Relaxed structures from a DFT study of Cu substituting for Si at the coincidence interface of Si-terminated CoSi2(111) with Ti(0001)

They can include metastable forms and reference structures, such as a clean host or a free molecule. Learned potentials proposed many of the starting structures, and made any amorphous part.

A slab (Co35CuSi69Ti48, net moment 16.5 μB), relaxed in r2SCAN with the first 33 atoms held:
153
Lattice="9.3964 3.255 0 -7.5171 6.51 0 0 0 35.7" pbc="T T F"
Ti -2.58 3.977 13.349
Ti -0.26 5.552 13.349
Ti -2.784 6.773 13.349
Ti 3.94 2.814 13.506
Ti 2.346 4.963 13.506
Ti 5.004 5.27 13.506
Ti 0.183 2.941 13.698
Ti -5.062 4.899 13.698
Ti -0.744 8.462 13.698
Ti 1.878 1.007 14.305
Ti 7.6 4.387 14.305
Ti 1.812 7.653 14.305
Si -1.721 3.299 15.64
Si 1.962 3.299 15.58
Si 5.573 3.314 15.58
Si -3.801 6.369 15.64
Si 3.755 6.434 15.58
Si -0.102 6.635 15.64
Si 0.005 0.009 15.672
Co 3.778 2.088 16.165
Co -1.875 5.434 16.181
Co 1.797 5.467 16.165
Co 5.714 5.493 16.165
Co 0.105 2.149 16.272
Co -5.709 5.362 16.272
Co -0.02 8.791 16.272
Si 3.763 4.349 17.016
Si 1.924 1.046 17.115
Si -3.763 4.343 17.086
Si 0.015 4.344 17.086
Si 7.544 4.408 17.115
Si -1.876 7.615 17.086
Si 1.822 7.593 17.115
Ti 4.736 1.652 6.497
Ti 3.754 4.329 6.507
Ti 0.941 4.817 6.499
Ti -1.889 5.417 6.533
Ti 5.577 6.524 6.503
Ti 1.869 2.09 6.633
Ti -0.965 2.649 6.594
Ti 6.635 3.823 6.625
Ti -4.752 6.004 6.593
Ti 2.754 7.08 6.622
Ti 0.053 7.6 6.582
Ti 1.873 9.76 6.835
Ti -2.218 3.771 8.729
Ti 2.521 5.441 8.749
Ti -0.294 5.955 8.722
Ti -3.152 6.529 8.726
Ti 3.406 2.709 8.754
Ti 0.619 3.253 8.767
Ti 5.329 4.842 8.751
Ti 4.379 7.586 8.764
Ti -1.263 8.668 8.755
Ti 1.538 0.572 9.037
Ti 8.113 4.301 9.03
Ti 1.596 8.122 9.016
Ti 4.792 1.739 11.081
Ti 3.76 4.343 11.101
Ti 0.987 4.756 11.082
Ti -1.879 5.43 11.13
Ti 5.499 6.537 11.082
Ti -0.974 2.739 11.267
Ti -4.658 5.989 11.266
Ti -0.001 7.557 11.266
Ti 1.919 2.11 11.48
Ti 6.617 3.868 11.481
Ti 2.743 7.061 11.479
Ti 0.004 0.009 12.129
Si 3.771 2.166 18.547
Si -1.873 5.435 18.546
Si 1.878 5.436 18.545
Si 5.649 5.443 18.545
Si 0.032 2.18 18.591
Si -5.645 5.416 18.59
Si -0.009 8.702 18.591
Co 3.765 4.347 19.286
Co -3.755 4.351 19.343
Co 0.011 4.357 19.343
Co 1.908 1.088 19.368
Co 7.518 4.362 19.356
Co -1.877 7.597 19.355
Co 1.868 7.588 19.368
Si 0.005 0.007 20.124
Si -1.872 3.277 20.093
Si 1.893 3.267 20.122
Si 5.637 3.264 20.122
Si -3.743 6.51 20.141
Si -0.004 6.512 20.135
Si 3.763 6.511 20.117
Si 0.018 4.348 21.641
Si 3.762 4.345 21.623
Si 7.521 4.347 21.647
Si -3.747 4.352 21.642
Si 1.899 1.087 21.665
Si -1.873 7.611 21.659
Si 1.886 7.602 21.669
Co 0.003 0.02 22.427
Co -1.865 3.263 22.363
Co 1.889 3.258 22.437
Co 5.639 3.273 22.436
Co 0 6.509 22.438
Co 3.781 6.512 22.423
Co -3.742 6.512 22.454
Si 0.01 2.18 23.189
Si 3.769 2.176 23.189
Si -5.639 5.432 23.176
Si -1.869 5.426 23.193
Si 1.895 5.434 23.172
Si 5.652 5.435 23.187
Si 0.006 8.682 23.173
Si -1.867 3.261 24.573
Si 1.896 3.249 24.732
Si 5.635 3.265 24.73
Si 9.376 3.27 24.72
Si -3.737 6.523 24.741
Si 0.017 6.481 24.728
Si 3.797 6.539 24.72
Co -0.059 2.219 25.542
Co 3.77 2.176 25.512
Co -1.87 5.345 25.547
Co 1.965 5.441 25.475
Co -5.673 5.486 25.479
Co 5.723 5.47 25.541
Co -0.017 8.617 25.475
Si 7.526 4.199 26.177
Si -3.872 4.419 26.185
Si 0.141 4.413 26.181
Si 1.878 1.108 26.292
Si 3.793 4.347 26.29
Si -1.878 7.58 26.291
Si 1.89 7.599 26.251
Cu -1.868 3.26 27.117
Si 3.77 2.175 27.816
Si -5.599 5.412 27.801
Si 1.862 5.416 27.8
Si 0.013 8.717 27.799
Si 0.137 2.104 27.862
Si 5.523 5.358 27.86
Si -1.871 5.574 27.864
Co -3.689 4.3 28.438
Co -0.055 4.317 28.432
Co 7.537 4.416 28.428
Co 1.89 7.6 28.538
Co 1.937 1.046 28.613
Co 3.708 4.327 28.61
Co -1.854 7.662 28.61
Si 1.858 3.262 29.216
Si 5.666 3.288 29.211
Si -3.734 6.487 29.219
Si 0.037 6.521 29.172
Si 3.751 6.537 29.174
Si 1.881 9.745 29.173

A slab (Co35CuSi69Ti48, net moment 16.5 μB), relaxed in r2SCAN with the first 33 atoms held:
153
Lattice="9.3964 3.255 0 -7.5171 6.51 0 0 0 35.7" pbc="T T F"
Ti -2.58 3.977 13.349
Ti -0.26 5.552 13.349
Ti -2.784 6.773 13.349
Ti 3.94 2.814 13.506
Ti 2.346 4.963 13.506
Ti 5.004 5.27 13.506
Ti 0.183 2.941 13.698
Ti -5.062 4.899 13.698
Ti -0.744 8.462 13.698
Ti 1.878 1.007 14.305
Ti 7.6 4.387 14.305
Ti 1.812 7.653 14.305
Si -1.721 3.299 15.64
Si 1.962 3.299 15.58
Si 5.573 3.314 15.58
Si -3.801 6.369 15.64
Si 3.755 6.434 15.58
Si -0.102 6.635 15.64
Si 0.005 0.009 15.672
Co 3.778 2.088 16.165
Co -1.875 5.434 16.181
Co 1.797 5.467 16.165
Co 5.714 5.493 16.165
Co 0.105 2.149 16.272
Co -5.709 5.362 16.272
Co -0.02 8.791 16.272
Si 3.763 4.349 17.016
Si 1.924 1.046 17.115
Si -3.763 4.343 17.086
Si 0.015 4.344 17.086
Si 7.544 4.408 17.115
Si -1.876 7.615 17.086
Si 1.822 7.593 17.115
Ti 4.747 1.662 6.498
Ti 3.765 4.34 6.508
Ti 0.952 4.827 6.502
Ti -1.877 5.426 6.534
Ti 5.588 6.534 6.503
Ti 1.88 2.101 6.631
Ti -0.953 2.657 6.594
Ti 6.646 3.832 6.628
Ti -4.74 6.013 6.591
Ti 2.764 7.09 6.624
Ti 0.064 7.61 6.586
Ti 0.004 0.003 6.836
Ti -2.207 3.779 8.729
Ti -0.284 5.964 8.725
Ti -3.141 6.537 8.725
Ti 3.417 2.719 8.752
Ti 0.63 3.261 8.767
Ti -5.006 4.341 8.763
Ti 5.34 4.851 8.753
Ti 2.532 5.451 8.751
Ti -1.253 8.677 8.759
Ti 1.55 0.581 9.032
Ti 8.124 4.309 9.031
Ti 1.607 8.132 9.021
Ti 4.796 1.741 11.082
Ti 3.764 4.345 11.101
Ti 0.992 4.76 11.082
Ti -1.876 5.433 11.13
Ti 5.502 6.541 11.082
Ti -0.97 2.743 11.267
Ti -4.655 5.993 11.265
Ti 0.003 7.559 11.266
Ti 1.921 2.112 11.479
Ti 6.621 3.871 11.479
Ti 2.747 7.062 11.48
Ti 0.005 0.011 12.129
Si 3.771 2.168 18.545
Si -1.874 5.434 18.545
Si 1.871 5.434 18.544
Si 5.65 5.446 18.544
Si 0.028 2.182 18.591
Si -5.643 5.413 18.591
Si -0.008 8.708 18.59
Co 3.763 4.349 19.283
Co 1.907 1.088 19.362
Co -3.748 4.348 19.351
Co 0.003 4.354 19.351
Co 7.515 4.372 19.362
Co -1.877 7.599 19.351
Co 1.867 7.587 19.362
Si 0.004 0.008 20.12
Si -1.873 3.276 20.132
Si 1.89 3.267 20.114
Si 5.636 3.267 20.114
Si -3.743 6.51 20.132
Si -0.007 6.513 20.133
Si 3.762 6.511 20.113
Si 3.764 4.35 21.621
Si 1.886 1.092 21.657
Si -3.752 4.347 21.656
Si 0.007 4.352 21.655
Si 7.524 4.353 21.657
Si -1.877 7.606 21.656
Si 1.881 7.604 21.657
Co 0.004 0.008 22.414
Co -1.869 3.265 22.433
Co 1.889 3.264 22.415
Co 5.641 3.268 22.415
Co -3.756 6.515 22.432
Co 0.003 6.523 22.433
Co 3.761 6.515 22.415
Si 0.01 2.177 23.173
Si 3.765 2.179 23.169
Si -5.637 5.428 23.173
Si -1.875 5.433 23.179
Si 1.884 5.43 23.169
Si 5.641 5.434 23.17
Si 0.002 8.693 23.175
Si 0.004 0.007 24.709
Si -1.876 3.266 24.73
Si 1.886 3.261 24.721
Si 5.643 3.266 24.72
Si -3.752 6.517 24.729
Si 0.002 6.515 24.73
Si 3.76 6.516 24.72
Co 0.004 2.173 25.482
Co 3.768 2.179 25.476
Co -5.636 5.433 25.482
Co -1.876 5.433 25.485
Co 1.882 5.426 25.477
Co 5.638 5.436 25.476
Co 0.007 8.687 25.485
Si 1.888 1.093 26.229
Si 3.763 4.345 26.249
Si 7.517 4.347 26.23
Si 1.886 7.595 26.231
Si -3.754 4.343 26.258
Si 0.006 4.348 26.257
Si -1.879 7.602 26.259
Si 0 2.204 27.792
Si 3.744 2.171 27.778
Si -5.612 5.419 27.789
Si -1.876 5.433 27.781
Si 1.885 5.448 27.779
Si 5.651 5.418 27.779
Si -0.019 8.672 27.792
Co 1.881 1.095 28.497
Co -3.738 4.326 28.543
Co 3.759 4.344 28.535
Co 7.514 4.343 28.498
Co 0.01 4.371 28.541
Co -1.902 7.596 28.543
Co 1.89 7.597 28.5
Si -1.867 3.262 29.18
Si 1.887 3.271 29.172
Si 5.625 3.261 29.174
Si -3.759 6.505 29.179
Si -0.004 6.523 29.181
Si 3.771 6.501 29.175
Cu 0.002 0.006 29.29

A slab (Co35CuSi69Ti48, net moment 16.5 μB), relaxed in r2SCAN with the first 33 atoms held:
153
Lattice="9.3964 3.255 0 -7.5171 6.51 0 0 0 35.7" pbc="T T F"
Ti -2.58 3.977 13.349
Ti -0.26 5.552 13.349
Ti -2.784 6.773 13.349
Ti 3.94 2.814 13.506
Ti 2.346 4.963 13.506
Ti 5.004 5.27 13.506
Ti 0.183 2.941 13.698
Ti -5.062 4.899 13.698
Ti -0.744 8.462 13.698
Ti 1.878 1.007 14.305
Ti 7.6 4.387 14.305
Ti 1.812 7.653 14.305
Si -1.721 3.299 15.64
Si 1.962 3.299 15.58
Si 5.573 3.314 15.58
Si -3.801 6.369 15.64
Si 3.755 6.434 15.58
Si -0.102 6.635 15.64
Si 0.005 0.009 15.672
Co 3.778 2.088 16.165
Co -1.875 5.434 16.181
Co 1.797 5.467 16.165
Co 5.714 5.493 16.165
Co 0.105 2.149 16.272
Co -5.709 5.362 16.272
Co -0.02 8.791 16.272
Si 3.763 4.349 17.016
Si 1.924 1.046 17.115
Si -3.763 4.343 17.086
Si 0.015 4.344 17.086
Si 7.544 4.408 17.115
Si -1.876 7.615 17.086
Si 1.822 7.593 17.115
Ti 4.754 1.672 6.499
Ti 3.77 4.351 6.508
Ti 0.957 4.837 6.5
Ti -1.871 5.436 6.533
Ti 5.594 6.543 6.501
Ti 1.887 2.111 6.628
Ti -0.947 2.667 6.591
Ti 6.652 3.842 6.629
Ti -4.733 6.023 6.59
Ti 2.77 7.1 6.625
Ti 0.069 7.62 6.589
Ti 0.01 0.013 6.835
Ti -2.202 3.787 8.727
Ti -0.279 5.973 8.725
Ti -3.135 6.546 8.725
Ti 6.269 2.177 8.762
Ti 3.422 2.728 8.751
Ti 0.635 3.269 8.764
Ti -5.001 4.349 8.762
Ti 5.344 4.86 8.753
Ti 2.536 5.46 8.752
Ti 1.557 0.59 9.03
Ti 8.129 4.318 9.03
Ti 1.612 8.142 9.023
Ti 4.798 1.746 11.083
Ti 3.766 4.349 11.101
Ti 0.994 4.764 11.082
Ti -1.875 5.437 11.13
Ti 5.503 6.546 11.082
Ti -0.968 2.749 11.265
Ti -4.654 5.998 11.266
Ti 0.006 7.564 11.267
Ti 1.922 2.117 11.479
Ti 6.624 3.876 11.48
Ti 2.749 7.066 11.48
Ti 0.007 0.015 12.13
Si 3.769 2.167 18.544
Si -1.874 5.434 18.545
Si 1.87 5.436 18.545
Si 5.65 5.445 18.545
Si 0.028 2.183 18.593
Si -5.643 5.413 18.59
Si -0.009 8.71 18.589
Co -3.748 4.347 19.349
Co 3.76 4.347 19.28
Co -1.877 7.599 19.348
Co 1.905 1.087 19.364
Co 0.002 4.354 19.351
Co 7.516 4.372 19.364
Co 1.866 7.59 19.363
Si 0.003 0.009 20.126
Si -1.874 3.276 20.138
Si 1.889 3.267 20.12
Si 5.635 3.267 20.109
Si -3.742 6.51 20.128
Si -0.007 6.513 20.13
Si 3.763 6.51 20.105
Si 3.757 4.346 21.617
Si 1.885 1.094 21.662
Si -3.746 4.345 21.654
Si 0.006 4.352 21.656
Si 7.523 4.355 21.662
Si -1.878 7.606 21.652
Si 1.879 7.612 21.66
Co 0.004 0.02 22.429
Co -1.863 3.261 22.441
Co 1.881 3.262 22.423
Co 5.636 3.268 22.408
Co -3.755 6.515 22.424
Co 0.002 6.523 22.427
Co 3.762 6.513 22.398
Si 0.009 2.179 23.218
Si 3.762 2.177 23.165
Si -5.636 5.427 23.166
Si -1.873 5.433 23.174
Si 1.883 5.433 23.163
Si 5.639 5.434 23.162
Si 0 8.696 23.169
Si -0.002 0.005 24.727
Si -1.873 3.27 24.734
Si 1.89 3.261 24.724
Si 5.647 3.267 24.715
Si -3.76 6.52 24.724
Si 0.001 6.512 24.727
Si 3.763 6.516 24.703
Co 0.008 2.177 25.511
Co 3.773 2.18 25.47
Co -5.639 5.424 25.465
Co -1.885 5.439 25.479
Co 1.889 5.431 25.464
Co 5.639 5.438 25.464
Co 0 8.679 25.473
Si -3.761 4.348 26.246
Si 3.767 4.349 26.239
Si 1.882 7.594 26.245
Si 1.903 1.078 26.252
Si 7.505 4.337 26.251
Si 0.004 4.366 26.255
Si -1.875 7.602 26.261
Si 3.777 2.179 27.767
Si -5.639 5.422 27.763
Si -1.886 5.447 27.773
Si 1.889 5.436 27.764
Si 5.633 5.438 27.763
Si -0.005 8.675 27.77
Cu 0.004 2.176 27.878
Co 1.92 1.073 28.539
Co 7.487 4.327 28.538
Co -3.766 4.352 28.534
Co -0.001 4.385 28.541
Co 3.771 4.351 28.528
Co 1.879 7.59 28.535
Co -1.877 7.603 28.556
Si -1.906 3.277 29.163
Si 1.91 3.277 29.159
Si 5.641 3.265 29.183
Si -3.759 6.512 29.186
Si 0.006 6.513 29.186
Si 3.76 6.515 29.174
Si 1.884 9.738 29.161

A slab (Co35CuSi69Ti48, net moment 13.8 μB), relaxed in r2SCAN with the first 33 atoms held:
153
Lattice="9.3964 3.255 0 -7.5171 6.51 0 0 0 35.7" pbc="T T F"
Ti -2.58 3.977 13.349
Ti -0.26 5.552 13.349
Ti -2.784 6.773 13.349
Ti 3.94 2.814 13.506
Ti 2.346 4.963 13.506
Ti 5.004 5.27 13.506
Ti 0.183 2.941 13.698
Ti -5.062 4.899 13.698
Ti -0.744 8.462 13.698
Ti 1.878 1.007 14.305
Ti 7.6 4.387 14.305
Ti 1.812 7.653 14.305
Si -1.721 3.299 15.64
Si 1.962 3.299 15.58
Si 5.573 3.314 15.58
Si -3.801 6.369 15.64
Si 3.755 6.434 15.58
Si -0.102 6.635 15.64
Si 0.005 0.009 15.672
Co 3.778 2.088 16.165
Co -1.875 5.434 16.181
Co 1.797 5.467 16.165
Co 5.714 5.493 16.165
Co 0.105 2.149 16.272
Co -5.709 5.362 16.272
Co -0.02 8.791 16.272
Si 3.763 4.349 17.016
Si 1.924 1.046 17.115
Si -3.763 4.343 17.086
Si 0.015 4.344 17.086
Si 7.544 4.408 17.115
Si -1.876 7.615 17.086
Si 1.822 7.593 17.115
Cu 2.381 9.06 4.94
Ti 4.756 1.667 6.487
Ti -0.979 2.677 6.513
Ti 3.742 4.349 6.459
Ti 0.954 4.817 6.494
Ti -1.902 5.454 6.506
Ti -4.795 6.032 6.542
Ti 5.55 6.566 6.487
Ti 0.102 7.663 6.478
Ti 1.841 2.072 6.569
Ti 6.653 3.868 6.596
Ti 2.732 7.11 6.643
Ti -0.057 0.075 7.083
Ti 6.288 2.184 8.724
Ti 3.392 2.736 8.707
Ti 0.587 3.228 8.735
Ti -2.218 3.793 8.691
Ti 5.294 4.861 8.713
Ti -0.294 5.995 8.669
Ti -3.16 6.549 8.708
Ti -5.026 4.375 8.778
Ti 2.521 5.444 8.756
Ti 1.55 0.599 9.135
Ti 1.598 8.134 9.128
Ti 8.056 4.348 9.155
Ti 4.781 1.749 11.061
Ti 3.764 4.348 11.093
Ti 0.988 4.776 11.064
Ti -1.876 5.435 11.122
Ti 5.522 6.529 11.068
Ti -0.969 2.76 11.272
Ti -4.655 5.992 11.273
Ti -0.011 7.556 11.258
Ti 1.922 2.128 11.488
Ti 6.618 3.872 11.513
Ti 2.754 7.064 11.497
Ti 0.003 0.011 12.147
Si 3.772 2.168 18.545
Si -1.874 5.433 18.546
Si 1.871 5.433 18.545
Si 5.648 5.446 18.544
Si 0.029 2.181 18.591
Si -5.642 5.413 18.591
Si -0.008 8.708 18.591
Co 3.763 4.349 19.283
Co 1.909 1.089 19.361
Co -3.748 4.348 19.351
Co 0.003 4.352 19.351
Co 7.514 4.372 19.361
Co -1.877 7.599 19.351
Co 1.868 7.585 19.361
Si 0.004 0.008 20.11
Si -1.874 3.276 20.132
Si 1.891 3.267 20.116
Si 5.635 3.267 20.115
Si -3.742 6.51 20.132
Si -0.007 6.511 20.132
Si 3.763 6.51 20.115
Si 3.764 4.349 21.622
Si 1.889 1.094 21.658
Si -3.752 4.347 21.657
Si 0.008 4.35 21.657
Si 7.521 4.353 21.658
Si -1.876 7.605 21.658
Si 1.883 7.6 21.658
Co 0.005 0.008 22.398
Co -1.871 3.264 22.431
Co 1.892 3.266 22.418
Co 5.637 3.267 22.418
Co -3.754 6.516 22.43
Co 0.004 6.519 22.43
Co 3.763 6.511 22.418
Si 0.011 2.174 23.166
Si 3.764 2.178 23.183
Si -5.638 5.429 23.166
Si -1.874 5.432 23.186
Si 1.885 5.43 23.183
Si 5.642 5.432 23.183
Si 0.004 8.692 23.167
Si 0.005 0.006 24.693
Si -1.875 3.267 24.727
Si 1.887 3.271 24.726
Si 5.635 3.26 24.725
Si -3.748 6.515 24.728
Si 0.001 6.511 24.728
Si 3.769 6.51 24.726
Co 0.004 2.176 25.464
Co 3.757 2.17 25.496
Co -5.632 5.431 25.463
Co -1.875 5.431 25.496
Co 1.883 5.44 25.497
Co 5.652 5.428 25.496
Co 0.005 8.683 25.465
Si 1.873 1.085 26.247
Si 7.533 4.336 26.248
Si 1.888 7.612 26.249
Si -3.759 4.343 26.263
Si 0.01 4.341 26.262
Si 3.764 4.344 26.25
Si -1.874 7.606 26.263
Si 0.004 2.191 27.755
Si 3.718 2.152 27.798
Si -5.621 5.423 27.753
Si -1.874 5.43 27.79
Si 5.683 5.402 27.799
Si 1.886 5.48 27.8
Si -0.008 8.677 27.755
Co 1.833 1.061 28.523
Co 3.762 4.343 28.526
Co 7.569 4.314 28.524
Co 1.888 7.656 28.526
Co -3.751 4.332 28.551
Co 0.012 4.354 28.552
Co -1.886 7.602 28.552
Si -1.875 3.265 29.174
Si 1.899 3.272 29.155
Si 5.621 3.266 29.156
Si -3.748 6.511 29.173
Si -0.001 6.511 29.176
Si 3.77 6.491 29.157

A slab (Co35CuSi69Ti48, net moment 16.5 μB), relaxed in r2SCAN with the first 33 atoms held:
153
Lattice="9.3964 3.255 0 -7.5171 6.51 0 0 0 35.7" pbc="T T F"
Ti -2.58 3.977 13.349
Ti -0.26 5.552 13.349
Ti -2.784 6.773 13.349
Ti 3.94 2.814 13.506
Ti 2.346 4.963 13.506
Ti 5.004 5.27 13.506
Ti 0.183 2.941 13.698
Ti -5.062 4.899 13.698
Ti -0.744 8.462 13.698
Ti 1.878 1.007 14.305
Ti 7.6 4.387 14.305
Ti 1.812 7.653 14.305
Si -1.721 3.299 15.64
Si 1.962 3.299 15.58
Si 5.573 3.314 15.58
Si -3.801 6.369 15.64
Si 3.755 6.434 15.58
Si -0.102 6.635 15.64
Si 0.005 0.009 15.672
Co 3.778 2.088 16.165
Co -1.875 5.434 16.181
Co 1.797 5.467 16.165
Co 5.714 5.493 16.165
Co 0.105 2.149 16.272
Co -5.709 5.362 16.272
Co -0.02 8.791 16.272
Si 3.763 4.349 17.016
Si 1.924 1.046 17.115
Si -3.763 4.343 17.086
Si 0.015 4.344 17.086
Si 7.544 4.408 17.115
Si -1.876 7.615 17.086
Si 1.822 7.593 17.115
Ti 4.753 1.666 6.5
Ti 3.769 4.345 6.508
Ti 0.956 4.831 6.5
Ti -1.872 5.429 6.533
Ti 5.593 6.536 6.5
Ti 1.886 2.104 6.627
Ti -0.948 2.658 6.592
Ti 6.649 3.836 6.629
Ti -4.732 6.016 6.589
Ti 2.768 7.095 6.625
Ti 0.068 7.614 6.588
Ti 0.008 0.005 6.834
Ti -2.202 3.781 8.726
Ti -0.279 5.968 8.725
Ti -3.134 6.541 8.726
Ti 6.27 2.172 8.762
Ti 3.421 2.724 8.751
Ti 0.635 3.264 8.763
Ti -5 4.344 8.762
Ti 5.345 4.857 8.754
Ti 2.536 5.455 8.75
Ti 1.558 0.584 9.026
Ti 8.129 4.312 9.031
Ti 1.614 8.137 9.025
Ti 4.796 1.744 11.082
Ti 3.763 4.349 11.101
Ti 0.993 4.759 11.082
Ti -1.873 5.434 11.13
Ti 5.505 6.544 11.082
Ti -0.97 2.745 11.266
Ti -4.654 5.996 11.268
Ti 0.004 7.562 11.266
Ti 1.922 2.112 11.478
Ti 6.623 3.873 11.481
Ti 2.749 7.061 11.48
Ti 0.006 0.01 12.129
Si 3.77 2.164 18.545
Si -1.874 5.433 18.546
Si 1.874 5.435 18.544
Si 5.65 5.445 18.545
Si 0.028 2.183 18.59
Si -5.641 5.412 18.59
Si -0.008 8.708 18.591
Co -3.748 4.347 19.344
Co 3.765 4.345 19.281
Co 1.903 1.086 19.364
Co 0.005 4.356 19.351
Co 7.517 4.371 19.364
Co -1.877 7.598 19.351
Co 1.868 7.589 19.364
Si 0.002 0.007 20.123
Si -1.872 3.277 20.13
Si 1.892 3.266 20.113
Si 5.638 3.264 20.116
Si -3.743 6.51 20.13
Si -0.006 6.515 20.135
Si 3.764 6.509 20.112
Si -3.753 4.345 21.641
Si 3.765 4.349 21.618
Si 1.888 1.092 21.661
Si 0.008 4.351 21.656
Si 7.524 4.353 21.663
Si -1.878 7.604 21.657
Si 1.881 7.602 21.663
Co 0.006 0.009 22.425
Co -1.872 3.268 22.427
Co 1.892 3.265 22.414
Co 5.639 3.267 22.419
Co -3.757 6.508 22.426
Co 0.003 6.519 22.437
Co 3.767 6.511 22.409
Si 0.009 2.18 23.18
Si 3.765 2.172 23.176
Si -5.64 5.425 23.17
Si -1.873 5.436 23.176
Si 1.887 5.431 23.178
Si 5.644 5.429 23.166
Si 0.002 8.691 23.178
Si -1.86 3.255 24.73
Si 1.882 3.263 24.722
Si 5.642 3.27 24.728
Si -7.511 6.511 24.731
Si -3.758 6.534 24.729
Si -0.01 6.516 24.738
Si 3.744 6.505 24.719
Co 0.015 2.166 25.484
Co 3.765 2.192 25.481
Co -5.659 5.437 25.481
Co -1.861 5.443 25.487
Co 1.864 5.427 25.483
Co 5.644 5.41 25.478
Co 0 8.688 25.481
Si 1.89 1.096 26.266
Cu -3.76 4.344 26.253
Si 0.006 4.334 26.271
Si 3.751 4.348 26.263
Si 7.532 4.339 26.265
Si -1.878 7.613 26.266
Si 1.869 7.593 26.266
Si 0.016 2.17 27.785
Si 3.757 2.192 27.783
Si -5.653 5.434 27.801
Si -1.868 5.44 27.805
Si 1.867 5.422 27.784
Si 5.642 5.417 27.8
Si 0 8.688 27.784
Co 1.894 1.09 28.56
Co -3.759 4.345 28.566
Co -0.004 4.334 28.565
Co 7.533 4.347 28.557
Co 3.751 4.357 28.557
Co -1.887 7.615 28.558
Co 1.87 7.588 28.558
Si -1.883 3.256 29.202
Si 1.88 3.26 29.218
Si 5.639 3.276 29.201
Si -7.508 6.509 29.204
Si -3.753 6.517 29.199
Si -0.014 6.512 29.205
Si 3.754 6.521 29.199
